Computed values

Calculations on the reaction N2* → 2 N* on Ni/Si-terminated NiSi(010) (axes b < a < c) with RPBE//rev-vdW-DF2 (remark: not checked against measurements) yield an energy of reaction with all species adsorbed separately of -1.23 eV.
Calculations on (cyclopentadienyl)trimethoxohafnium adsorbed on a full inhibitor layer of (dimethylamino)trimethylsilane (bound by SiMe3(NMe2) + H* → SiC3H9* + C2H7N; 2.8 per nm²) on a-SiO<sub>2</sub> (4.1 OH/nm²) (surface cell area 1.45 nm², p = 10 Pa) with transition-state theory on ωB97M-V//r²SCAN+rVV10 (remark: not checked against measurements; one patch of a glass that a learned potential made; the slab has a lower form; with estimated vibrations) yield a log10 θ<sub>mol</sub>,eq (fractional, non-reactive) at 250 °C of -7.2.